{"formula": "cubic BN", "case": "S replacing N (S(N)), q = +1, n_def = 1 × 10²⁰ cm⁻³, no scattering by free carriers", "xc": "PBEsol (partly with r²SCAN force constants) + T-matrix and Boltzmann transport", "remark": "the same calculation in r2SCAN missed its lab check on dopants that give free carriers; the defect's scattering is probably a little low", "reduction of the lattice thermal conductivity at 300 K [%]": 38, "added thermal resistivity at 300 K [m K/kW]": 0.72}
{"formula": "Ga/1T-ZrS2 monolayer with one upper-face S monovacancy (one Ga atom, no substrate)", "case": "at the site where it settles coming from above", "xc": "r²SCAN+rVV10", "remark": "the spin state depends on the k-mesh", "Hirshfeld moment of Ga [μB]": 0.07, "net spin moment [μB]": 1}
{"formula": "WC", "sg": "P-6m2", "case": "isolated [10-10] nanowire with a diameter of 0.97 nm, made, W18C18 per period, 36 atoms in total", "xc": "r2SCAN", "remark": "a slightly lower magnetic state may exist", "density of states at the Fermi level [states/(eV atom)]": 0.427}
{"formula": "formation of C5H5* and SiCl3* from cyclo[CH(SiCl3)CHCHCHCH]* on silicon-terminated TiSi(210) (axis convention b < c < a)", "xc": "optB88-vdW//rev-vdW-DF2", "remark": "not checked against measurements", "reaction energy (each species adsorbed separately) [eV]": -1.73}
{"formula": "a rearranged form of amorphous SiO2 with OH, after adsorbing 4.1 HF per nm²", "case": "1.45 nm² cell", "xc": "HSE06//r²SCAN+rVV10", "remark": "a rebuilt layer, which a real surface needn't reach; one patch of a glass that a learned potential made", "highest occupied level of the slab's upper half (relative to vacuum) [eV]": -9.33, "lowest unoccupied level of the slab's upper half (relative to vacuum) [eV]": -1.61}
{"formula": "one Hf atom on free-standing monolayer 1H-MoS2 with two neighbouring empty S columns", "case": "where it lands", "xc": "r²SCAN+rVV10", "Bader charge of Hf [e]": 1.33, "Hirshfeld moment of Hf [μB]": 0.00, "net spin moment [μB]": 0, "shortest Hf-S distance [Å]": 2.59, "shortest Hf-Mo distance [Å]": 2.61}
{"formula": "an isolated pair of neutral Rb and Ta atoms", "case": "lowest electronic state found", "xc": "scalar-relativistic r²SCAN", "energy of the next electron configuration found above the lowest (1 Å apart) [eV]": 0.36, "energy of the next electron configuration found above the lowest (1.2 Å apart) [eV]": 0.27, "energy of the next electron configuration found above the lowest (1.3 Å apart) [eV]": 0.12, "energy of the next electron configuration found above the lowest (1.4 Å apart) [eV]": 0.70, "energy of the next electron configuration found above the lowest (1.5 Å apart) [eV]": 0.94, "energy of the next electron configuration found above the lowest (1.6 Å apart) [eV]": 0.96}
{"formula": "amorphous InZnO_x (In/Zn = 1/3)", "case": "O atom (bonded to 4 Zn; 2.74 Å from the defect) at an O vacancy holding one H (charge +1; as H on metal; the missing O was bonded to 2 In and 1 Zn; nearest metals Zn at 1.8 Å, In at 2.1 Å, Zn at 2.7 Å, In at 2.7 Å and Zn at 2.9 Å)", "xc": "r2SCAN", "remark": "not checked against measurements; a learned potential made the glass; includes a lasting rearrangement of the glass; without the cell's charged background, about 0.2 eV higher per unit of positive charge; with the core hole its sign may differ", "initial-state O 1s binding-energy shift (relative to its element's mean in the defect-free film) [eV]": 0.11, "initial-state O 1s binding-energy shift (relative to the same atom without the defect) [eV]": -0.08}
{"formula": "single gas-phase pair of neutral Ca and Hg atoms", "case": "spin treatment: unrestricted, state: lowest found", "xc": "scalar-relativistic PBE0", "remark": "unlike r2SCAN's", "net number of unpaired spins (2.4 Å apart)": 0.00}
{"formula": "Al(NCO)2⁻ + NCO channel of dissociative attachment to Al(NCO)3 in the gas phase", "xc": "ωB97M-V//ωB97X-D3(BJ)", "remark": "not checked against measurements", "thermochemical threshold energy at 0 K [eV]": 2.92}
{"formula": "AuAl2", "sg": "Fm-3m", "case": "off-center O on Au's site", "xc": "r2SCAN", "remark": "not checked against measurements", "formation energy relative to that of O's most stable site (extreme Au-rich limit, where a native defect costs no energy) [eV]": 1.18, "formation energy relative to that of O's most stable site (extreme Al-rich limit, where a native defect costs no energy) [eV]": 0.00, "formation energy relative to that of O's most stable site (chemical potentials midway between their two extremes) [eV]": 0.26}
{"formula": "In2O3 in the amorphous phase", "case": "O atom (bonded to 3 In; 3.41 Å from the defect) at an O vacancy holding one H (charge +1; as H on metal; the missing O was bonded to 4 In; nearest metals In at 2.0 Å, In at 2.1 Å, In at 2.4 Å, In at 2.4 Å and In at 3.7 Å)", "xc": "r2SCAN", "remark": "not checked against measurements; a learned potential made the glass; without the cell's charged background, about 0.2 eV higher per unit of positive charge; with the core hole its sign may differ", "initial-state O 1s binding-energy shift (relative to its element's mean in the defect-free film) [eV]": -0.29, "initial-state O 1s binding-energy shift (relative to the same atom without the defect) [eV]": 0.03}
{"formula": "amorphous 1:1:2 indium-gallium-zinc oxide", "case": "O atom (bonded to 1 In, 1 Ga and 2 Zn; 3.54 Å from the defect) at an O vacancy holding one H (charge +1; as H on metal; the missing O was bonded to 2 In and 2 Zn; nearest metals Zn at 1.9 Å, In at 2.1 Å, In at 2.5 Å, Zn at 3.0 Å and Ga at 3.4 Å)", "xc": "r2SCAN", "remark": "such values missed their lab check; a learned potential made the glass; the sign means little, as η is near 1", "quadrupole coupling C_Q of ¹⁷O [MHz]": -3.43, "field-gradient asymmetry η": 0.98}
{"formula": "the gas-phase reaction Si(NMe2)3(SMe) → Si(NMe2)3 + SMe", "xc": "r²SCAN-D4//PBE0-D3(BJ)", "remark": "not checked against measurements", "bond dissociation enthalpy at 298 K [kJ/mol]": 352.9}
{"formula": "the reaction CH3CH2CH* → CH3CH2C* + H* on Si-terminated NiSi2(111)", "xc": "harmonic transition-state theory on optB88-vdW//rev-vdW-DF2", "remark": "the same calculation in rev-vdW-DF2 missed its lab check on barriers", "log10 of the forward rate constant in s⁻¹ (200 °C)": -1.7, "log10 of the forward rate constant in s⁻¹ (300 °C)": 1.0, "log10 of the forward rate constant in s⁻¹ (400 °C)": 2.8, "log10 of the backward rate constant in s⁻¹ (300 °C, per site at unit coverages)": 4.5}
{"formula": "amorphous InZnO_x (In/Zn = 1/1)", "case": "O atom (bonded to 1 In and 2 Zn; 3.90 Å from the defect) at interstitial H (charge +1; as a hydroxyl; nearest metals In at 2.5 Å, In at 2.7 Å, In at 2.7 Å, Zn at 2.8 Å and Zn at 2.9 Å)", "xc": "LAK on r²SCAN geometries", "remark": "such values missed their lab check; a learned potential made the glass; includes a lasting rearrangement of the glass; the sign means little, as η is near 1", "quadrupole coupling C_Q of ¹⁷O [MHz]": 2.70}
{"formula": "hydrogenated amorphous silicon carbide (a-SiC:H, 42 at.% H, Si40C44H60 cell)", "case": "reaction Si-C + HF → Si-F + H-C of one molecule with one Si-C bond, for cleavage of one typical Si–C bond of length 1.89 Å, Si center bound to 4 C, departing C bound to 2 H and 2 Si, angles at C of 105°, 107° and 115° to the bond", "xc": "PBE0-D3(BJ) on r²SCAN+rVV10 geometries", "remark": "not checked against measurements; the glass is a bond-switching model", "energy of the molecule beside the bond before it reacts (relative to the free gas and the empty glass) [eV]": -0.22}
{"formula": "gas-phase reaction Ti(OMe)4 + NH3 → Ti(NH2)(OMe)3 + MeOH", "xc": "r²SCAN-D4//PBE0-D3(BJ)", "remark": "not checked against measurements; the saddle lies below the separated products; the barrier from the reactants' complex may be much higher", "activation enthalpy at 298 K (one step, from separated reactants) [kJ/mol]": 41.7}
{"formula": "dissociation of adsorbed CHCC into adsorbed CH and C2 on the Si-terminated CoSi2(111) surface precovered with 16.1 silicon atoms per nm²", "case": "1.12 nm² of surface per periodic cell", "xc": "harmonic transition-state theory on r²SCAN+rVV10//rev-vdW-DF2", "remark": "the same calculation in rev-vdW-DF2 missed its lab check on clean surfaces' barriers; the barrier may be too high, as the path starts above the reactants' lowest state; the surface itself rearranges", "log10 of the forward rate constant in s⁻¹ (200 °C)": -14.1, "log10 of the forward rate constant in s⁻¹ (300 °C)": -9.4, "log10 of the forward rate constant in s⁻¹ (400 °C)": -6.2}
{"formula": "O-site co-substituted SrTiO3 perovskite (1 N + 1 F, 4-f.u. cell)", "case": "lowest in energy of the configurations tested, no applied stress, space group Pm, referred to pseudocubic axes a ≤ b ≤ c", "xc": "LDA", "remark": "the same calculation in PBEsol on the r2SCAN+rVV10 structure missed its lab check; functionals give different space groups", "optical permittivity along a": 6.10, "optical permittivity along b": 6.13, "optical permittivity along c": 6.21}
{"formula": "amorphous Al2O3 with 7.2 F per nm²", "case": "reaction AlBr* + F* + HBr(g) → AlBr2* + HF(g) at a top Al atom (originally bonded to 2 O and 2 F), 1.11 nm² cell", "xc": "r²SCAN+rVV10", "remark": "not checked against measurements; a state may be metastable; one patch of a glass that a learned potential made; the surface is metastable, as it has a lower form", "reaction energy of the ligand's uptake [eV]": 0.41}
{"formula": "VSi2", "sg": "P6_222", "case": "freestanding 0.74 nm (10-10) film, 11-layer slab, Si-terminated on both sides, outermost Si–Si interlayer spacing 0.64 Å before relaxation, transport along [0001] at 300 K", "xc": "PBEsol on rescaled r²SCAN geometries", "remark": "not checked against measurements", "ballistic conductance per width [G₀/nm]": 3.83, "ballistic conductance per cross-sectional area [×10¹⁵ S/m²]": 0.401, "ratio to the bulk's ballistic conductance per area": 0.917, "ratio to the bulk's conductivity (at the same constant relaxation time)": 0.534}
{"formula": "D023 Al3Zr(114) / 7 atomic planes of Ta-terminated rock-salt TaN(111) / D023 Al3Zr(114) junction", "case": "stack listed bottom to top, 1:7:1 surface unit cells, maximum strain 3.5%, twist between close-packed rows of successive crystals 26° then 26°, leads aligned", "xc": "LAK + Landauer transport", "remark": "the same calculation in r2SCAN missed its lab check on sharp joins of pure metals; an idealized interface", "specific resistance [fΩ m²]": 3.69, "mean electron reflection probability [%]": 58.9, "Landauer conductance per area [×10¹⁵ S/m²]": 0.1596}
{"formula": "amorphous ZrO2 on amorphous Al2O3", "case": "Zr atom (bonded to 6 O at 2.00 to 2.30 Å; 2.5 Å from the defect's centre; 5.0 Å into the amorphous ZrO2 from the interface) at an O vacancy (charge +2; 3.1 Å into the amorphous ZrO2 from the interface) in a stack", "xc": "HSE06", "remark": "one small model of the interface; includes a wider rearrangement of the stack", "intrinsic-atomic-orbital (IAO) charge of Zr (ground state) [e]": 1.59}